Calculated properties

Compound  Symmetry  System  Method  Strain energy [meV atom⁻¹]  Average in-plane stress (tensile positive) [GPa]
SrAl4  I4/mmm  +1.5% biaxial strain in the (110) plane  PET-MAD-S 1.6 (machine-learned potential)  3.372  1.620